DFT results

Task: estimate the TASK result for B2 PdIn (remark: not checked against measurements).
Answer: ρ₀ × λ, isotropic constant electron mean free path 9.02 ×10⁻¹⁶ Ω m²

Task: estimate the PBEsol result for CaZnSi (space group P63/mmc) (r2SCAN structure).
Answer: product of bulk resistivity and electron mean free path for current along a, with constant mean free path 60.6 ×10⁻¹⁶ Ω m², resistivity–mean free path product for transport along c, constant-λ approximation 55.9 ×10⁻¹⁶ Ω m² and ρ×λ figure of merit (constant mean free path, from the isotropic average of the conductivity tensor) 58.9 ×10⁻¹⁶ Ω m²

Task: estimate the r2SCAN result for LuPdIn (space group P-62m) (r2SCAN-relaxed structure).
Answer: product of bulk resistivity and electron mean free path for current along a, with constant mean free path 22.7 ×10⁻¹⁶ Ω m², resistivity–mean free path product for transport along c, constant-λ approximation 9.12 ×10⁻¹⁶ Ω m² and ρ×λ figure of merit (constant mean free path, from the isotropic average of the conductivity tensor) 15.2 ×10⁻¹⁶ Ω m²

Task: estimate the r2SCAN+SOC result for low-temperature LaIr2Si2 (r2SCAN-relaxed structure).
Answer: product of bulk resistivity and electron mean free path for current along a, with constant mean free path 27.5 ×10⁻¹⁶ Ω m², resistivity–mean free path product for transport along c, constant-λ approximation 11.9 ×10⁻¹⁶ Ω m² and ρ×λ figure of merit (constant mean free path, from the isotropic average of the conductivity tensor) 19.2 ×10⁻¹⁶ Ω m²

Task: estimate the LAK result for LaNi2Ge2 (space group I4/mmm) (r2SCAN-relaxed structure).
Answer: product of bulk resistivity and electron mean free path for current along a, with constant mean free path 12.1 ×10⁻¹⁶ Ω m², resistivity–mean free path product for transport along c, constant-λ approximation 9.95 ×10⁻¹⁶ Ω m² and ρ×λ figure of merit (constant mean free path, from the isotropic average of the conductivity tensor) 11.3 ×10⁻¹⁶ Ω m²

Task: estimate the PBEsol result for Ti2Pd3 (space group Cmcm) (r2SCAN-relaxed structure, c < b < a).
Answer: product of bulk resistivity and electron mean free path for current along a, with constant mean free path 20.8 ×10⁻¹⁶ Ω m², ρλ along the b axis at constant λ 16.0 ×10⁻¹⁶ Ω m², resistivity–mean free path product for transport along c, constant-λ approximation 13.9 ×10⁻¹⁶ Ω m² and ρ×λ figure of merit (constant mean free path, from the isotropic average of the conductivity tensor) 16.4 ×10⁻¹⁶ Ω m²

Q: What does r2SCAN give for CaZn11 (space group I41/amd) (r2SCAN-relaxed structure)?
A: The product of bulk resistivity and electron mean free path for current along a, with constant mean free path is 21.7 ×10⁻¹⁶ Ω m², the resistivity–mean free path product for transport along c, constant-λ approximation is 26.0 ×10⁻¹⁶ Ω m² and the ρ×λ figure of merit (constant mean free path, from the isotropic average of the conductivity tensor) is 23.0 ×10⁻¹⁶ Ω m².

Q: What does HSE06 give for ScAgSn (space group P-62m) (r2SCAN-relaxed structure)?
A: The product of bulk resistivity and electron mean free path for current along a, with constant mean free path is 101 ×10⁻¹⁶ Ω m², the resistivity–mean free path product for transport along c, constant-λ approximation is 47.8 ×10⁻¹⁶ Ω m² and the ρ×λ figure of merit (constant mean free path, from the isotropic average of the conductivity tensor) is 73.7 ×10⁻¹⁶ Ω m².